First-principles data

Formula, Space group, System, Method, Remark, Result
Al2Au, Fm-3m, oxygen hopping between interstitial positions, r2SCAN+rVV10 on rescaled r2SCAN geometries, not checked against measurements, 3D migration energy barrier Em without zero-point correction 0.27 eV; activation energy for three-dimensional migration including r2SCAN zero-point energy 0.25 eV
Rh, Fm-3m, chlorine hopping between interstitial positions, RPBE on rescaled r2SCAN geometries, "not checked against measurements; the small cell strains the interstitial, raising its energy; the small cell strains the saddle, raising its energy", 3D migration energy barrier Em without zero-point correction 1.26 eV; activation energy for three-dimensional migration including r2SCAN zero-point energy 1.24 eV
AlRh, Pm-3m, carbon hopping between interstitial positions, r2SCAN meta-GGA, not checked against measurements, 3D migration energy barrier Em without zero-point correction 0.44 eV; ZPE-corrected migration barrier for 3D diffusion 0.40 eV
Mo, Im-3m, Br migration by the interstitial mechanism, r2SCAN+rVV10 on rescaled r2SCAN geometries, "not checked against measurements; the small cell strains the interstitial, raising its energy; the small cell strains the saddle, raising its energy", 3D migration energy barrier Em without zero-point correction 0.04 eV; activation energy for three-dimensional migration including r2SCAN zero-point energy 0.03 eV